Computed values

DFT-PBEsol gives MnCoPtNi in Pmmm (+0.75% biaxial strain in the (001) plane) (remark: without LO-TO splitting) a maximum zone-center phonon frequency (no LO-TO splitting) of 262 cm-1.